HISS predicts that near-interface In_Al in an a-Al2O3/a-In3GaZn2O8 stack (2.0 Å into the amorphous Al2O3 from interface 2, at a site bonded to 4 O) (remark: one site in one model; shallow levels aren't counted) has an equilibrium charge state over the entire bandgap of amorphous In3GaZn2O8 of 0.00 e.